Calculated properties

Within HSE06, PbFe2V2O8F2 (No. 12) is found to have a max abs(m) in Fe atomic spheres of 4.06 μB.